Simulation summary

DFT-r2SCAN run on BaNi2Si (space group P6_3/mmc) finished: phonon-limited electrical resistivity at 300 K in the lowest-resistivity direction = 14.16 μΩ·cm, ratio of the resistivity along the least conductive direction to that along the most conductive = 25.93, ρ_ph(77 K) from Ziman's formula with r2SCAN = 3.42 μΩ·cm, phonon-limited (1/ρ)(dρ/dT) at T = 300 K from r2SCAN = 0.36 % per K, Drude momentum relaxation time at T = 300 K calculated with r²SCAN = 9.4 fs, unscreened plasma frequency ω_p from the r²SCAN functional = 5.01 eV
DFT-PBEsol run on ordered K0.5Li0.5Bi (space group P4/mmm) finished: phonon-limited electrical resistivity at 300 K in the lowest-resistivity direction = 19.72 μΩ·cm, ratio of the resistivity along the least conductive direction to that along the most conductive = 12.66, phonon-limited electrical resistivity at 77 K from the Ziman formula = 6.79 μΩ·cm, phonon-limited temperature coefficient of resistivity α (300 K) = 0.337 % per K, Drude relaxation time at 300 K = 3.6 fs, plasma frequency (PBEsol) = 6.94 eV
DFT-PBEsol run on LaCo2B2 (space group I4/mmm) finished: phonon-limited electrical resistivity at 300 K in the lowest-resistivity direction = 15.35 μΩ·cm, ratio of the resistivity along the least conductive direction to that along the most conductive = 1.62, phonon-limited electrical resistivity at 77 K from the Ziman formula = 2.52 μΩ·cm, phonon-limited temperature coefficient of resistivity α (300 K) = 0.42 % per K, Drude relaxation time at 300 K = 15.4 fs, plasma frequency (PBEsol) = 3.92 eV
DFT-r2SCAN run on NaMg2CdIn2 (space group P4/mmm) finished: phonon-limited electrical resistivity at 300 K in the lowest-resistivity direction = 6.84 μΩ·cm, ratio of the resistivity along the least conductive direction to that along the most conductive = 2.63, ρ_ph(77 K) from Ziman's formula with r2SCAN = 1.75 μΩ·cm, phonon-limited (1/ρ)(dρ/dT) at T = 300 K from r2SCAN = 0.35 % per K, Drude momentum relaxation time at T = 300 K calculated with r²SCAN = 10.0 fs, unscreened plasma frequency ω_p from the r²SCAN functional = 7.52 eV
DFT-r2SCAN run on cobalt ditelluride (CoTe2) (space group R-3m) finished: phonon-limited electrical resistivity at 300 K in the lowest-resistivity direction = 31.02 μΩ·cm, ratio of the resistivity along the least conductive direction to that along the most conductive = 6.45, ρ_ph(77 K) from Ziman's formula with r2SCAN = 8.18 μΩ·cm, phonon-limited (1/ρ)(dρ/dT) at T = 300 K from r2SCAN = 0.352 % per K, Drude momentum relaxation time at T = 300 K calculated with r²SCAN = 8.1 fs, unscreened plasma frequency ω_p from the r²SCAN functional = 3.74 eV
DFT-PBEsol run on ZrCu4Ag (space group F-43m) finished: phonon-limited electrical resistivity at 300 K in the lowest-resistivity direction = 31.80 μΩ·cm, ratio of the resistivity along the least conductive direction to that along the most conductive = 1.00, phonon-limited electrical resistivity at 77 K from the Ziman formula = 5.00 μΩ·cm, phonon-limited temperature coefficient of resistivity α (300 K) = 0.36 % per K, Drude relaxation time at 300 K = 9.3 fs, plasma frequency (PBEsol) = 4.06 eV
DFT-PBEsol run on ordered PdCd0.5Zn0.5 (space group I4/mmm) finished: phonon-limited electrical resistivity at 300 K in the lowest-resistivity direction = 2.37 μΩ·cm, ratio of the resistivity along the least conductive direction to that along the most conductive = 1.94, phonon-limited electrical resistivity at 77 K from the Ziman formula = 0.66 μΩ·cm, phonon-limited temperature coefficient of resistivity α (300 K) = 0.35 % per K, Drude relaxation time at 300 K = 27.3 fs, plasma frequency (PBEsol) = 7.15 eV
DFT-PBEsol run on ThSe (space group Pm-3m) finished: phonon-limited electrical resistivity at 300 K in the lowest-resistivity direction = 5.04 μΩ·cm, ratio of the resistivity along the least conductive direction to that along the most conductive = 1.00, phonon-limited electrical resistivity at 77 K from the Ziman formula = 0.88 μΩ·cm, phonon-limited temperature coefficient of resistivity α (300 K) = 0.35 % per K, Drude relaxation time at 300 K = 40.4 fs, plasma frequency (PBEsol) = 4.90 eV
DFT-PBEsol run on LiPt2In (space group I4/mmm) finished: phonon-limited electrical resistivity at 300 K in the lowest-resistivity direction = 3.14 μΩ·cm, ratio of the resistivity along the least conductive direction to that along the most conductive = 1.58, phonon-limited electrical resistivity at 77 K from the Ziman formula = 0.78 μΩ·cm, phonon-limited temperature coefficient of resistivity α (300 K) = 0.357 % per K, Drude relaxation time at 300 K = 23.1 fs, plasma frequency (PBEsol) = 7.14 eV
DFT-PBEsol run on Mg2Rh (space group I4/mmm) finished: phonon-limited electrical resistivity at 300 K in the lowest-resistivity direction = 5.33 μΩ·cm, ratio of the resistivity along the least conductive direction to that along the most conductive = 1.34, ρ(300 K) for 8 nm × 8 nm wire = 18.2 μΩ·cm
DFT-PBEsol run on CoRh2Zn (space group Fm-3m) finished: phonon-limited electrical resistivity at 300 K in the lowest-resistivity direction = 7.61 μΩ·cm, mean spin polarization of the phonon-limited electrical conductivity = 87 %, magnitude of the mean phonon-limited current spin polarization = 87 %, phonon-limited current spin polarization P, maximized over direction = 87 %
DFT-r2SCAN run on Ac2Al2I (space group P6_3/mmc) finished: phonon-limited electrical resistivity at 300 K in the lowest-resistivity direction = 22.12 μΩ·cm, ratio of the resistivity along the least conductive direction to that along the most conductive = 13.53, ρ_ph(77 K) from Ziman's formula with r2SCAN = 6.15 μΩ·cm, phonon-limited (1/ρ)(dρ/dT) at T = 300 K from r2SCAN = 0.353 % per K, Drude momentum relaxation time at T = 300 K calculated with r²SCAN = 18.1 fs, unscreened plasma frequency ω_p from the r²SCAN functional = 2.91 eV